[DFT (LDA)] TiIr₂Al (P4/mmm, No. 123), on the lattice of TiCo2Al: density of electronic states g(E) within roughly 0.2 eV on either side of the Fermi level = 0.751 states/eV per atom, average vF = 3.374 10⁵ m/s
[DFT (PBEsol)] rocksalt aluminum arsenide: density of electronic states g(E) within roughly 0.2 eV on either side of the Fermi level = 0.400 states/eV per atom, average vF = 7.562 10⁵ m/s, energy difference ΔE with respect to the zincblende phase = 205.4 meV atom⁻¹
[HSE06@PBE] Zr3Ge3N8 (Imm2): calculated minimum vertical band gap = 2.111 eV
[PET-MAD-S 1.6 (machine-learned potential)] Hf₃ZrCN₃ (Pmm2, No. 25), -3% biaxial strain in the (001) plane, other dimensions held: strain energy = 40.48 meV atom⁻¹, mean in-plane stress σ∥ (positive = tensile) = -19.40 GPa
[DFT (PBEsol)] Ga₂Al₃As₄Sb (R3m, No. 160): atomic volume = 24.2 Å3/atom
[DFT (PBEsol)] GaAlPSb (I-4m2, No. 119): formation energy = -0.23 eV/atom
[DFT (LDA)] Mn₃Co₃Pt₂ (P4mm, No. 99), +1.2% uniaxial strain along [110] (remark: not the ground state): density of electronic states g(E) within roughly 0.2 eV on either side of the Fermi level = 1.165 states/eV per atom, near-EF spin polarization = -32.12 %, maximum site-projected spin moment = 3.488 Bohr magnetons
[GFN1-xTB (tight binding)] germanium carbide (P6₃/mmc, No. 194): atomic volume = 11.1 Å3/atom